{"compound": "HfZn3Al2Ga", "space_group": "C2/m", "method": "LDA", "remark": "doubtful: it includes the strain energy of another functional's geometry", "mixing energy relative to HfZn3Ga3 and HfZn3Al3 in the R-3m structure [meV per atom]": -4.693}